Calculations on thermal ALD cycle MoO2Cl2/purge/CH3CH2I/purge/H2/purge for Mo growth on Mo(110) (doses: 10 Pa for 2 s then 100 Pa for 10 s then 100 Pa for 10 s, with 5 s purges) with a mean-field microkinetic model on RPBE//rev-vdW-DF2 (worse than guessing on published processes) (remark: this model missed its lab check; saturation is unsure, as dense layers rebuild the surface; no growth of Mo; that may be false, as this functional puts deposition too far uphill) yield a net Mo deposition per ALD cycle at 100 °C of 0.00 atoms/nm², a net Mo deposition per ALD cycle at 200 °C of 0.00 atoms/nm², a net Mo deposition per ALD cycle at 300 °C of 0.00 atoms/nm² and a net Mo deposition per ALD cycle at 400 °C of 0.00 atoms/nm².

Calculations on thermal ALD of Mo3Si on Si-terminated Mo3Si(110) from MoO2Cl2, then SiHCl3, then H2 (doses: 10 Pa for 2 s then 100 Pa for 10 s then 100 Pa for 10 s, with 5 s purges) with a mean-field microkinetic model on rev-vdW-DF2 (worse than guessing on published processes) (remark: this model missed its lab check; some by-products' volatility is assumed; saturation is unsure, as dense layers rebuild the surface; self-limited growth, off the film's composition, with solid SiO2 favoured; the amount may depend on the film's assumed reach; the cycles swing, perhaps falsely, and their mean is taken) yield a net Mo deposition per ALD cycle at 300 °C of 1.4 atoms/nm² and a net Si deposition per ALD cycle at 300 °C of 0.95 atoms/nm².